Simulation summary

r2SCAN meta-GGA run on SrCu2O3 (Cmmm), Se substituting for O (6-fold site), 1 in 18 finished: substitution energy E_sub = 3.89 eV
HSE06 hybrid DFT run on hexagonal Ru2B3 (P63/mmc), B-site P (PB) (6-fold site), site fraction 1/24 finished: substitution energy E_sub = 0.70 eV